First-principles data

DFT-r2SCAN run on HfPdCuSn₂ in I4̄m2 finished: formation energy = -0.11 eV/atom
r2SCAN+D3(BJ) run on Nb₂PtS₄Se₂ in P3m1 finished: density of states within about 0.2 eV of the Fermi level = 0.485 states/eV per atom